MS0 run on PtCu6Zn (P-6m2, #187) finished: density of states within about 0.4 eV of the Fermi energy = 0.345 states/eV per atom
optB88-vdW run on Mo2Sb3 (C2/m, #12), Cd at the Sb position (site 3 of 3), sublattice concentration 1/18 (remark: doubtful: the average over energy may be far from the value at the Fermi level itself, and can even change the other way) finished: density of states within about 0.4 eV of the Fermi energy = 0.507 states/eV per atom
r2SCAN+D3(BJ) run on La4BiAs2Se (P2/m, #10) finished: density of states within about 0.4 eV of the Fermi energy = 0.310 states/eV per atom
rVV10 run on TiMo3Se2Te6 (P3m1, #156), neutral Mo monovacancy (site 3 of 3), supercell of 36 atoms finished: density of states within about 0.4 eV of the Fermi energy = 0.520 states/eV per atom